Simulation summary

compound, case, method, interatomic F-Zn distance in the activated complex (bond made by the reaction) [Å], interatomic Nb-O distance in the activated complex (bond made by the reaction) [Å], Nb-F separation at the saddle point (bond broken in the reaction) [Å], lower bound on the imaginary frequency of the first-order saddle point [1/cm]
"wurtzite-type ZnO(10-10), clean surface", "ligand transfer O* + NbF5 → O-NbF4* + F*, which hands F to a top Zn atom (originally bonded to 3 O), A = 1.34 nm² per surface cell", r²SCAN+rVV10, 1.82, 1.90, 3.05, 90